DFT results

amorphous InGaZnO₄ with a low mass density of 4.75 g cm⁻³, In atom (with a share of the trapped electrons; neighbours O at 2.13, 2.15 and 2.16 Å; nearest metal Zn at 2.51 Å; 2.85 Å from the defect) at interstitial H (charge -1; as a hydroxyl; nearest metals Ga at 2.4 Å, In at 2.5 Å, Zn at 2.7 Å, In at 2.9 Å and In at 3.0 Å) by LAK ΔSCF on r2SCAN geometries (remark: not checked against measurements; a learned potential made the glass; metals trap two of the electrons, and in HSE06 such forms are almost never as stable as charge +1; without the cell's charged background, about 0.2 eV higher per unit of positive charge) → core-level In 3d binding-energy shift (relative to its element's mean in the defect-free film) -0.61 eV